[DFT-r2SCAN] rhombohedral LaAlO3 (R-3c), +3.6% shear strain between [1-100] and [11-20]: electron effective mass = 0.65 electron masses
[TASK] Be1 Mg3 S2 Se2 (R3m): electron effective mass = 0.42 electron masses